Task: estimate the SevenNet-l3i5 (machine-learned potential) result for the Mg4VO5(001) surface in I4/m (8.5 Å film) (remark: not the ground state).
Answer: surface energy 0.8 J m⁻²

Q: What does PET-OMat-S (machine-learned potential) give for TiPtGe2 in Pmc21?
A: The E_form is -0.5 eV atom⁻¹.

Q: What does r²SCAN+SOC give for Zr substituting for Ti in TiMo2Al8 in Cm (1 in 5)?
A: The near-Fermi-level density of states (DOS, window half-width ≈ 0.4 eV) is 0.399 states/eV per atom.

Task: estimate the GGA-PBEsol result for Ir substituting for Co in LaCoAl in Pbcm (1 in 8).
Answer: substitution energy E_sub -1.2 eV

Q: What does MACE-MPA-0 (machine-learned potential) give for Pb4CdTe3S2 in Imm2 (remark: doubtful: the cell and its end members may not have kept one structure)?
A: The E_mix (ref. Pb4CdTe5 and Pb4CdS5, both Immm) is 39.81 meV/atom.

Q: What does r²SCAN give for neutral antisite rhodium on the lanthanum sublattice in LaRhSn5 in P4/mmm (28-atom cell)?
A: The near-Fermi-level density of states (DOS, window half-width ≈ 0.4 eV) is 0.416 states/eV per atom.

Task: estimate the HSE12 result for C54 TiSi2 in Fddd.
Answer: near-Fermi-level density of states (DOS, window half-width ≈ 0.4 eV) 0.251 states/eV per atom

Task: estimate the r²SCAN result for C40 tantalum disilicide.
Answer: unit-cell parameter a 4.779 Å, lattice constant c 6.555 Å, D_calc 9.111 g/cc, ⟨d_NN⟩ 2.566 Å and minimum atomic pair distance r_min 2.548 Å
Measurements on TaSi2 (P6422) find a = 4.784, c = 6.57 Å (hexagonal) and a density of 9.1 g/cm³ (C40).

Task: estimate the MACE-MPA-0 (machine-learned potential) result for Hf2Zr2S5O in Cm.
Answer: G_Hill 43.12 GPa, Hill-averaged Young's modulus 108.2 GPa, highest Γ-point phonon frequency of the simulation cell 363.4 1/cm, ν (Hill average) 0.255, polycrystalline longitudinal sound velocity 4.556 km s⁻¹ and transverse elastic wave velocity in the polycrystal 2.613 km s⁻¹

Task: estimate the HSE result for the NaAg2AsO4(100) surface in I-42m (7.4 Å film).
Answer: ⟨d_NN⟩ 1.890 Å, slab thickness between the outermost nuclei 6.949 Å and minimum atomic pair distance r_min 1.666 Å

Q: What does HSE give for Sc4SbS4 in C2/m?
A: The near-Fermi-level density of states (DOS, window half-width ≈ 0.4 eV) is 0.261 states/eV per atom.

Task: estimate the r²SCAN+rVV10 result for Fe substituting for In in zinc-blende InP in F-43m (1 in 16).
Answer: substitution energy E_sub 1.4 eV

Q: What does PBEsol+D3(BJ) give for neutral antisite magnesium on the indium sublattice (site 2 of 2) in MgIn2SnO6 in R3 (40-atom cell) (remark: doubtful: the moment doesn't fit the electron count, so bands are partly filled on this k-mesh)?
A: The net μ_spin per cell is 0.792 μ_B and the max. atomic spin moment m_s is 0.068 μ_B.

Task: estimate the r²SCAN result for the Ti4N3(100) surface in I4/mmm (4.2 Å film).
Answer: WF 2.9 eV

Task: estimate the r²SCAN result for a neutral phosphorus vacancy (next to 1 Ga and 3 In) in InGa3P2As2 in P3m1 (32-atom cell).
Answer: average outward relaxation of the first-neighbor shell around the defect -0.159 Å and maximum atomic displacement in the host lattice 0.355 Å

Task: estimate the HSEsol result for the YNi4GaAl2(10-10) surface in R-3m (3.5 Å film).
Answer: near-Fermi-level density of states (DOS, window half-width ≈ 0.2 eV) 0.505 states/eV per atom

Q: What does OFR2 give for Cu substituting for Zn in orthorhombic ZnSiN2 in Pna21 (1 in 8)?
A: The net μ_spin per cell is 1 μ_B and the max. atomic spin moment m_s is 0.501 μ_B.

Task: estimate the HISS result for the Mg8SiSn3(111) surface in Pm-3m (11.5 Å film).
Answer: calculated energy band gap 0.8 eV

Task: estimate the DD-RSH-CAM result for CsRb2Au3As2 in R-3m.
Answer: calculated largest E_g near the Fermi energy 2.121 eV and calculated electronic gap between occupied and empty levels 2.121 eV

Q: What does HISS give for a neutral Ru vacancy (site 1 of 3) in Ru5AuGa6 in Immm (24-atom cell)?
A: The near-Fermi-level density of states (DOS, window half-width ≈ 0.4 eV) is 0.256 states/eV per atom.

Task: estimate the HSE result for the Pt2Pd4In(001) surface in C2/m (12.5 Å film) (remark: doubtful: it includes the strain energy of another functional's geometry).
Answer: surface energy 2.0 J m⁻²

Q: What does mBEEF give for neutral antisite silver on the lanthanum sublattice in La2Ni3AgSi4 in P-4m2 (30-atom cell, from the pure elements) (remark: doubtful: it includes the strain energy of another functional's geometry)?
A: The energy of formation is 4.2 eV.

Q: What does HSE give for a (100) film of TaGa2Al (about 11 Å thick ({110} on the underlying tetragonal axes), with Sn for the outermost Al)?
A: The near-Fermi-level density of states (DOS, window half-width ≈ 0.2 eV) is 0.308 states/eV per atom.

Task: estimate the r²SCAN result for SrY3In2 in Pmc21.
Answer: near-Fermi-level density of states (DOS, window half-width ≈ 0.4 eV) 0.774 states/eV per atom

Task: estimate the r²SCAN result for a neutral yttrium vacancy (site 1 of 2) in Y3AgGa12 in P4/mmm (32-atom cell).
Answer: average outward relaxation of the first-neighbor shell around the defect -0.118 Å and maximum atomic displacement in the host lattice 0.497 Å

Task: estimate the HLE17 result for LaFe4Al8 in C2/m.
Answer: near-Fermi-level density of states (DOS, window half-width ≈ 0.4 eV) 0.588 states/eV per atom, spin polarization near the Fermi level -43.96 % and max. atomic spin moment m_s 2.260 μ_B

Task: estimate the r²SCAN result for Mg4PbP2As2 in P4/mmm.
Answer: unit-cell parameter a 4.392 Å and lattice constant c 11.47 Å

Task: estimate the HSE result for bismuth substituting for tin (site 2 of 4) in Au6CuInSn8 in P-3m1 (1 in 24).
Answer: substitution energy E_sub 0.3 eV

Task: estimate the HSE result for a thin film exposing the (100) face of iridium monoboride (about 8 Å thick, with Rh for the outermost Ir).
Answer: calculated energy band gap 0.0 eV

Q: What does PBEsol+DMFT give for a neutral cobalt vacancy (next to 12 Co) in TaCo7 in Fm-3m (32-atom cell)?
A: The largest long-lived d-shell local moment in the paramagnetic state is 0.801 μ_B and the largest equal-time local magnetic moment of any d shell is 1.662 μ_B.

Task: estimate the HSE12s result for NbMo6 in R-3.
Answer: near-Fermi-level density of states (DOS, window half-width ≈ 0.2 eV) 0.410 states/eV per atom

Q: What does BLYP give for a neutral bismuth vacancy (site 2 of 3) in Cs4TlBi3 in Pmm2 (32-atom cell, from the pure elements) (remark: doubtful: it includes the strain energy of another functional's geometry)?
A: The energy of formation is 1.5 eV.